| compound | symmetry | system | method | remark | result |
|---|---|---|---|---|---|
| Cs$_2$SiCl$_2$F$_4$ | I4/mmm, no. 139 | - | r2SCAN+rVV10 | - | electron effective mass 0.50 m_e |
| VMoS2Se2 | P-6m2 | neutral Se vacancy, 24-atom cell | PBE+D3(BJ) | - | density of states within about 0.4 eV of the Fermi level 0.264 states/eV per atom; net spin moment of the cell 0.000 μB; largest spin moment on one atom 0.000 μB |
| ZrSnS$_2$Se$_2$ | Pm, no. 6 | nanosheet, N = 2 layers | PBE+D3(BJ) | - | mean distance to the nearest neighbour 2.583 Å; height between the outermost atoms 9.104 Å; mean spacing of the layers 5.985 Å |
| IrCo$_3$ | P$\bar{6}$m2, no. 187 | - | PBEsol | - | lattice constant a 2.582 Å; lattice constant c 8.046 Å |
| In$_8$P$_3$As$_2$Sb$_3$ | Pm, no. 6 | - | PBEsol | - | formation energy -0.1 eV/atom |
| Na$_2$Sr$_2$CS | P$\bar{6}$, no. 174 | - | RPBE+D3 | - | theoretical widest gap near the Fermi level 0.310 eV; theoretical gap between filled and empty levels 0.087 eV |
| CoNiAl$_2$ | P2$_1$, no. 4 | (001)-oriented surface, film thickness 4.6 Å | PBEsol | - | theoretical band gap 0.0 eV |
| MgPtMnO4 | Imma | - | PBEsol | - | volume 12 Å³/atom |
| SiGe7 | Cm | neutral Ge interstitial, 32-atom cell, Si-rich | PBEsol | doubtful: it includes the strain energy of another functional's geometry | formation energy 2.2 eV |
| Ga3Al3As5Sb | P3m1 | Se substituting for As (site 3 of 5), 1 in 15 | PBE | doubtful | net spin moment of the cell 0.293 μB; largest spin moment on one atom 0.021 μB |
| CaZn$_3$Se$_4$ | Amm2, no. 38 | (010)-oriented surface, film thickness 15.2 Å | PBE | - | mean distance to the nearest neighbour 2.459 Å; distance between the film's outermost nuclei 14.00 Å; shortest distance between two atoms 2.341 Å |
| tetragonal NiZn | - | (110)-oriented surface, film thickness 7.5 Å | LDA | - | density of states within about 0.2 eV of the Fermi level 0.483 states/eV per atom |
| PbZnO$_2$ | P4mm, no. 99 | - | r²SCAN | - | theoretical smallest direct gap 2.151 eV |
| LaB$_5$C | P4mm, no. 99 | - | PBE | - | volume 10 Å³/atom |
| Cd2Zn3S4Se | R3m | - | PBEsol | - | theoretical widest gap near the Fermi level 1.141 eV; theoretical gap between filled and empty levels 1.141 eV |
| PtAu | P4/mmm, no. 123 | - | EAM (force field) | - | volume 17 Å³/atom |
| NaAlGe | P4/nmm, no. 129 | (100)-oriented surface, film thickness 12.4 Å | PBEsol | - | surface energy 0.6 J/m2 |
| PbF2 | P41212 | (001) surface, 8.0 Å film | PBEsol | - | electron affinity 2.0 eV |
| Fe$_3$Co | R$\bar{3}$m, no. 166 | - | PBE | - | density of states within about 0.4 eV of the Fermi level 0.715 states/eV per atom; spin polarisation near the Fermi level -10.01 %; largest spin moment on one atom 2.500 μB |
| YGaO$_3$ | R32, no. 155 | - | PBEsol | - | bulk modulus 173 GPa |
| TiRu2 | I41/amd | (001) surface, 17.6 Å film | PBE | - | work function 4.5 eV |
| γ-TiAl | - | (110)-oriented surface, film thickness 16.0 Å | r²SCAN | - | surface energy 1.8 J/m2 |
| Nb2RuPt | P4/mmm | (110) surface, 8.1 Å film | PBEsol | - | surface energy 2.6 J/m2 |
| Si2CGe | P3m1 | B substituting for C, 1 in 9 | PBEsol | - | density of states within about 0.4 eV of the Fermi level 0.185 states/eV per atom |